1. C18H17ClO2S [P-1]: r²SCAN+rVV10 hole mass along an axis tilted 12° from [110] 6.4 m_e, hole mass along an axis tilted 17° from [1−10] 12 m_e
2. SrGe2Br6 [P21/c]: r²SCAN+rVV10 hole band mass in a direction inclined at 12° to [100] 0.92 m_e, hole effective mass along b 1.3 m_e, m_h at 12° to the (001) plane normal 1.4 m_e
3. Rb2CaZn2O4 [C2/m]: r²SCAN hole effective mass along b 1.7 m_e, hole effective mass at 2° from the c axis 3.7 m_e, m* of holes at 2° from the normal to (100) 19 m_e
4. Li2HgCl4 [P-42m]: r²SCAN+rVV10 ab-plane hole mass 2.0 m_e, c-axis hole mass m_h,c 3.0 m_e